Calculated properties

r2SCAN meta-GGA run on orthorhombic Pd3Na2S4 (Fddd) finished: formation enthalpy = -0.70 eV/atom
r2SCAN+rVV10 run on hexagonal GaCa3Na3Sb4 (P63mc) finished: formation enthalpy = -0.85 eV/atom
r2SCAN meta-GGA run on Mg2Ga4Sn (P-1) finished: formation enthalpy = -0.02 eV/atom
r2SCAN+rVV10 run on triclinic C20H40Cl2CoN8O6 (P-1) finished: formation enthalpy = -0.35 eV/atom
r2SCAN+rVV10 run on trigonal IrCdKCl6 (P312) finished: formation enthalpy = -1.32 eV/atom
r2SCAN meta-GGA run on monoclinic In4Ni3 (C2/m) finished: formation enthalpy = -0.13 eV/atom
r2SCAN+rVV10 run on Y7RuBr12 (R-3) finished: formation enthalpy = -1.80 eV/atom
r2SCAN+rVV10 run on cubic VRb3Se4 (I-43m) finished: formation enthalpy = -1.21 eV/atom
r2SCAN meta-GGA run on In14SnBi (P4/mmm) finished: formation enthalpy = 0.03 eV/atom
r2SCAN+U run on triclinic TlPuO6Se (P1) finished: formation enthalpy = -1.55 eV/atom
r2SCAN+rVV10 run on monoclinic AcK2CsCl6 (P21/c) finished: formation enthalpy = -2.51 eV/atom
r2SCAN+rVV10 run on triclinic Au2I6Br (P-1) finished: formation enthalpy = -0.01 eV/atom
r2SCAN meta-GGA run on tetragonal AlZnZr2 (I4/mmm) finished: formation enthalpy = -0.38 eV/atom
r2SCAN meta-GGA run on monoclinic Cd2RbCs3Ge2 (Pm) finished: formation enthalpy = -0.20 eV/atom
r2SCAN meta-GGA run on orthorhombic Au2La5C2 (Pbam) finished: formation enthalpy = -0.55 eV/atom
r2SCAN meta-GGA run on NaTlSrF6 (P-31c) finished: formation enthalpy = -2.96 eV/atom
r2SCAN meta-GGA run on tetragonal Co4Ti3Sc (P4/mmm) finished: formation enthalpy = -0.38 eV/atom
r2SCAN meta-GGA run on tetragonal Ru2ZrHf (P4/mmm) finished: formation enthalpy = -0.79 eV/atom
r2SCAN meta-GGA run on tetragonal Pt2MnSc (P4/mmm) finished: formation enthalpy = -1.05 eV/atom
r2SCAN meta-GGA run on orthorhombic CsBaB3H12 (P21212) finished: formation enthalpy = -0.47 eV/atom
r2SCAN meta-GGA run on orthorhombic Rh5RuFe2 (Pbam) finished: formation enthalpy = -0.05 eV/atom
r2SCAN meta-GGA run on rhombohedral Pt9Y2Ca (R-3m) finished: formation enthalpy = -0.93 eV/atom
r2SCAN meta-GGA run on rhombohedral Al4PtThGe2 (R-3m) finished: formation enthalpy = -0.69 eV/atom
r2SCAN meta-GGA run on monoclinic In3Ti2Sc4N3 (C2/c) finished: formation enthalpy = -1.30 eV/atom
r2SCAN meta-GGA run on rhombohedral CdK6F12 (R-3) finished: formation enthalpy = -2.27 eV/atom
r2SCAN+rVV10 run on CaMg2At6 (C2/m) finished: formation enthalpy = -1.16 eV/atom
r2SCAN+rVV10 run on SrPd3Bi3 (P63/m) finished: formation enthalpy = -0.46 eV/atom
r2SCAN meta-GGA run on rhombohedral Al10Mg7 (R-3m) finished: formation enthalpy = 0.07 eV/atom
r2SCAN meta-GGA run on monoclinic FeNbHfSi2 (C2/m) finished: formation enthalpy = -0.65 eV/atom
r2SCAN meta-GGA run on cubic MnMoWV (F-43m) finished: formation enthalpy = -0.01 eV/atom
r2SCAN+rVV10 run on triclinic C18H24N6O6S2 (P-1) finished: formation enthalpy = -0.34 eV/atom
r2SCAN+rVV10 run on orthorhombic GaBa2Sb2 (Ibam) finished: formation enthalpy = -0.99 eV/atom